Ca4H5Si3B5O20 (space group No. 1) was studied in r²SCAN, where its volume equals 9 Å³ per atom.
Within r²SCAN, RhRuNiV (space group No. 47) is found to have a field gradient Vzz (V) of -0.99 ×10²¹ V/m², a field gradient's asymmetry (V) of 0.69, a quadrupole coupling size (V) of 1.24 MHz, a highest NQR line (V) of 0.252 MHz, a field gradient Vzz (Ni) of 0.52 ×10²¹ V/m² and a field gradient's asymmetry (Ni) of 0.28.
NpMg3Cs2F12 (space group No. 166) was studied in r2SCAN+U, where its magnetisation equals 0.12 T.
Within r2SCAN+rVV10, C17H16O3 (space group P-1) is found to have a mean Bader charge (C) of 0.15 e, a mean Bader charge (H) of 0.06 e and a mean Bader charge (O) of -1.17 e.